Simulation summary

At the r2SCAN+rVV10 level, a free-standing (001) film of 4 cation layers cut from monoclinic (P21/c) HfO2 (with 2 × (O replaced by 2 F) on each face per 26 Å² cell) (remark: the same calculation in HSE06 missed its lab check; the k-mesh can miss a band edge) shows an ionisation energy (from the bulk band edge, mean of both faces) of 9.50 eV.
At the HSE06 on r2SCAN+rVV10 geometries level, a free-standing (110) film of 8 cation layers cut from monoclinic (P21/c) ZrO2 (with 1 × (O replaced by NH) on each face per 39 Å² cell) (remark: not checked against measurements; sensitive to the arrangement of H; the k-mesh can miss a band edge) shows an ionisation energy (mean of both faces) of 6.05 eV, an electron affinity (mean of both faces) of 1.24 eV and a computed band gap (counting any surface states) of 4.8 eV.
At the r2SCAN+rVV10 level, a free-standing (111) slab of polar orthorhombic (Pca21) Hf0.5Zr0.5O2 with 5 cation layers (polarization along the c axis, alternating Hf/Zr layers, bare surfaces) (remark: the same calculation in HSE06 missed its lab check; the k-mesh can miss a band edge) shows an ionisation energy (from the bulk band edge, polarization's positive face) of 6.35 eV and an ionisation energy (from the bulk band edge, polarization's negative face) of 8.26 eV.